Calculated properties

- Ag5Se4 in I4/m: PET-MAD-S 1.6 (machine-learned potential) ΔHf 0.0 eV/atom
- TiRu4SiGe2 in Pmmm: PBEsol ΔHf -0.6 eV/atom
- Rb2K4SbBi in P-6m2: PET-OMat-S (machine-learned potential) ΔHf -0.4 eV/atom
- TaNb5Ru6 in Immm: BEEF-vdW (remark: doubtful: it includes the strain energy of another functional's geometry) ΔHf -0.3 eV/atom